Formula & System & Method & Remark & Result \\
\hline
isolated slab with 5 metal-atom layers built from bulk antipolar Pbca HfO2 in the (010) orientation & indexed on a 10.0 × 5.2 × 5.0 Å cell, bare & one-shot HSE06 on r2SCAN+rVV10 orbitals and geometries & not checked against measurements; the k-mesh can miss a band edge & E_vac − E_VBM averaged over both surfaces 9.09 eV; electron affinity χ (two-surface average) 3.80 eV; calculated band-gap energy (counting any surface states) 5.3 eV \\
free-standing (111) slab of nonpolar orthorhombic (Pbcn) Hf0.5Zr0.5O2 with 5 cation layers & indexed on a 4.9 × 5.7 × 5.2 Å cell, Hf and Zr in alternate planes, at +1.5% biaxial strain, bare & r2SCAN+rVV10 & not checked against measurements; the k-mesh can miss a band edge & ionization energy of the surface with the higher vacuum level 6.94 eV; depth of the valence band maximum below the lower of the two surface vacuum levels 6.83 eV; electron affinity Eea of the termination with the higher vacuum energy 2.72 eV; electron affinity χ at the face with the lower vacuum level 2.60 eV; calculated band-gap energy (counting any surface states) 4.2 eV \\
m-ZrO2 (001) slab in vacuum (P21/c, 6 cation layers) & at +1.5% biaxial strain, bare & one-shot HSE06 on r2SCAN+rVV10 orbitals and geometries & this method missed its lab check; the k-mesh can miss a band edge & ionisation energy from the bulk band edge (mean of both faces) 8.24 eV \\